With scalar-relativistic ωB97M-V, we obtain for a pair of neutral Se and Br atoms in vacuum (lowest electronic state found, relative to the separated-atom limit) (remark: not checked against measurements) an interaction energy (0.7 Å apart) of 598.4 eV, an interaction energy (0.8 Å apart) of 354.1 eV, an interaction energy (0.9 Å apart) of 222.1 eV, an interaction energy (1 Å apart) of 144.5 eV, an interaction energy (1.1 Å apart) of 95.39 eV and an interaction energy (1.2 Å apart) of 62.67 eV. With scalar-relativistic r²SCAN, we obtain for a pair of neutral Cr and Ge atoms in vacuum (lowest electronic state found, relative to the separated-atom limit) (remark: not checked against measurements) an interaction energy (0.25 Å apart) of 8208.9 eV, an interaction energy (0.3 Å apart) of 5330.2 eV, an interaction energy (0.35 Å apart) of 3664.9 eV, an interaction energy (0.4 Å apart) of 2556.8 eV, an interaction energy (0.45 Å apart) of 1765.8 eV and an interaction energy (0.5 Å apart) of 1250.5 eV. Calculations on a pair of neutral Ag and Hg atoms in vacuum (lowest electronic state found, relative to the separated-atom limit) with scalar-relativistic PBE0 (remark: not checked against measurements) yield an interaction energy (0.9 Å apart) of 485.9 eV, an interaction energy (1 Å apart) of 310.5 eV, an interaction energy (1.1 Å apart) of 202.0 eV, an interaction energy (1.2 Å apart) of 132.8 eV, an interaction energy (1.3 Å apart) of 88.24 eV and an interaction energy (1.4 Å apart) of 58.61 eV. With scalar-relativistic PBE0, we obtain for a pair of neutral B and Os atoms in vacuum (lowest electronic state found, relative to the separated-atom limit) (remark: not checked against measurements; lacks spin-orbit coupling, which matters here) an interaction energy (1.3 Å apart) of 3.340 eV, an interaction energy (1.4 Å apart) of -0.451 eV and an interaction energy (1.5 Å apart) of -2.835 eV. With scalar-relativistic Hartree-Fock, we obtain for a pair of neutral Mn and Y atoms in vacuum (lowest electronic state found, relative to the separated-atom limit) (remark: not checked against measurements) an interaction energy (2 Å apart) of 4.013 eV and an interaction energy (2.2 Å apart) of 2.274 eV. With scalar-relativistic PBE0, we obtain for a pair of neutral Au and Hg atoms in vacuum (lowest electronic state found, relative to the separated-atom limit) (remark: not checked against measurements) an interaction energy (1 Å apart) of 379.1 eV, an interaction energy (1.1 Å apart) of 244.9 eV, an interaction energy (1.2 Å apart) of 160.0 eV, an interaction energy (1.3 Å apart) of 104.9 eV, an interaction energy (1.4 Å apart) of 69.23 eV and an interaction energy (1.5 Å apart) of 45.36 eV. Calculations on an isolated pair of neutral O and Fe atoms (lowest electronic state found, relative to the separate atoms) with scalar-relativistic MP2 (remark: not checked against measurements; far from CCSD(T), as second order isn't enough) yield an interaction energy (1.1 Å apart) of 7.683 eV and an interaction energy (1.2 Å apart) of 1.785 eV. With scalar-relativistic MP2, we obtain for a pair of neutral Zn and Zr atoms in vacuum (lowest electronic state found, relative to the separated-atom limit) (remark: not checked against measurements) an interaction energy (0.9 Å apart) of 201.9 eV, an interaction energy (1 Å apart) of 128.0 eV, an interaction energy (1.1 Å apart) of 82.70 eV, an interaction energy (1.2 Å apart) of 54.11 eV, an interaction energy (1.3 Å apart) of 35.70 eV and an interaction energy (1.4 Å apart) of 23.80 eV. With scalar-relativistic Hartree-Fock, we obtain for a pair of neutral Fe and Pb atoms in vacuum (lowest electronic state found, relative to the separated-atom limit) (remark: not checked against measurements; lacks spin-orbit coupling, which matters here) an interaction energy (1.6 Å apart) of 18.19 eV, an interaction energy (1.8 Å apart) of 8.310 eV, an interaction energy (2 Å apart) of 3.385 eV, an interaction energy (2.2 Å apart) of 1.081 eV and an interaction energy (2.4 Å apart) of 0.028 eV. With scalar-relativistic r²SCAN, we obtain for a pair of neutral Ge and Rh atoms in vacuum (lowest electronic state found, relative to the separated-atom limit) (remark: not checked against measurements) an interaction energy (1.3 Å apart) of 34.92 eV, an interaction energy (1.4 Å apart) of 19.82 eV, an interaction energy (1.5 Å apart) of 10.33 eV, an interaction energy (1.6 Å apart) of 4.383 eV, an interaction energy (1.8 Å apart) of -1.515 eV and an interaction energy (2 Å apart) of -3.383 eV. Calculations on a pair of neutral Xe and Tl atoms in vacuum (lowest electronic state found, relative to the separated-atom limit) with scalar-relativistic PBE0 (remark: not checked against measurements) yield an interaction energy (0.4 Å apart) of 9223.9 eV, an interaction energy (0.45 Å apart) of 6482.6 eV, an interaction energy (0.5 Å apart) of 4716.2 eV, an interaction energy (0.6 Å apart) of 2651.9 eV, an interaction energy (0.7 Å apart) of 1547.0 eV and an interaction energy (0.8 Å apart) of 948.1 eV. Calculations on a pair of neutral C and Si atoms in vacuum (lowest electronic state found, relative to the separated-atom limit) with scalar-relativistic PBE0 (remark: not checked against measurements) yield an interaction energy (0.3 Å apart) of 917.8 eV, an interaction energy (0.35 Å apart) of 639.4 eV, an interaction energy (0.4 Å apart) of 453.7 eV, an interaction energy (0.45 Å apart) of 328.2 eV, an interaction energy (0.5 Å apart) of 242.0 eV and an interaction energy (0.6 Å apart) of 139.4 eV.